Within PBEsol, perovskite BaTiO3 ((001) film at +1% biaxial strain, space group Amm2) (remark: not checked against measurements) is found to have a lowest zone-center optical phonon (20-atom cell, no LO-TO splitting) of 52 cm-1 and a highest zone-center optical phonon (20-atom cell, no LO-TO splitting) of 767 cm-1.
rutile TiO$_2$ with 2 La_Ti and 1 V_O per 8-f.u. cell (epitaxial (110) film at a biaxial strain of -2%, most stable of the arrangements tested, P1 structure) was studied in PBEsol (remark: not checked against measurements; the rutile cell is probably only metastable; the rutile cell is partly reconstructed; for one orientation of the dopants), where its lowest zone-center optical phonon (23-atom cell, no LO-TO splitting) equals 87 cm-1 and its highest zone-center optical phonon (23-atom cell, no LO-TO splitting) equals 854 cm-1.
Within PBEsol, the perovskite polymorph of BaZrO$_3$ (relaxed to zero stress, I4/mcm symmetry) (remark: not checked against measurements; its symmetry isn't settled) is found to have a lowest zone-center optical phonon (20-atom cell, no LO-TO splitting) of 18 cm-1 and a highest zone-center optical phonon (20-atom cell, no LO-TO splitting) of 788 cm-1.
(N + F)-doped rutile TiO$_2$ (16-f.u. cell, O sites substituted with 1 N and 1 F) (lowest arrangement found, stress-free, space group Fmm2) was studied in PBEsol (remark: not checked against measurements), where its lowest zone-center optical phonon (48-atom cell, no LO-TO splitting) equals 37 cm-1 and its highest zone-center optical phonon (48-atom cell, no LO-TO splitting) equals 880 cm-1.
(N, F) co-doped SrHfO$_3$ perovskite (1 N and 1 F on O sites per 8 f.u.) (minimum-energy configuration among those examined, symmetry P1, at zero applied stress) was studied in PBEsol (remark: not checked against measurements), where its lowest zone-center optical phonon (40-atom cell, no LO-TO splitting) equals 63 cm-1 and its highest zone-center optical phonon (40-atom cell, no LO-TO splitting) equals 931 cm-1.
Within PBEsol, perovskite SrTiO3 with 1 Ca for Sr in 8 formula units (stress-free, space group P1) (remark: not checked against measurements) is found to have a lowest zone-center optical phonon (40-atom cell, no LO-TO splitting) of 38 cm-1 and a highest zone-center optical phonon (40-atom cell, no LO-TO splitting) of 818 cm-1.
Within PBEsol, the rutile polymorph of TiO$_2$ (biaxially strained (001) film, ε = -2%, space group P42/mnm) (remark: not checked against measurements) is found to have a lowest zone-center optical phonon (24-atom cell, no LO-TO splitting) of 46 cm-1 and a highest zone-center optical phonon (24-atom cell, no LO-TO splitting) of 831 cm-1.
perovskite SrTiO3 with 3 Ba for Sr in 4 formula units (lowest arrangement found, (110) film at -2% biaxial strain, space group Pmm2) was studied in PBEsol (remark: not checked against measurements; for one orientation of the dopants), where its lowest zone-center optical phonon (20-atom cell, no LO-TO splitting) equals 100 cm-1 and its highest zone-center optical phonon (20-atom cell, no LO-TO splitting) equals 805 cm-1.